DFT results

hybrid DFT (HSE06) gives BeCdSeTe in Pmm2, no. 25 (+0.5% biaxial strain in the (100) plane) a computed E_g^dir of 1.751 eV, a strain-induced change in total energy of 0.425 meV per atom and a ⟨σ_∥⟩ (tension positive) of 0.547 GPa.